formula, system, functional, remark, d(Ge–O) between the attacked and leaving atoms [Å], d(Ge–O) between the attacked atom and the O from the molecule [Å], d(O_molecule–H_transferred) [Å], interatomic distance between the departing O and the migrating H [Å]
GeO2 with an amorphous structure, "reaction Ge-O + CH3OH → Ge-OCH3 + H-O of one molecule with one Ge-O bond, reacted configuration for one typical 1.76 Å bond, starting first shell of attacked Ge: 4 O, of departing O: 2 Ge, starting angle at O 126°", r2SCAN+rVV10, a learned potential made the glass; the attacked bond doesn't fully break, 2.06, 1.81, 2.36, 0.99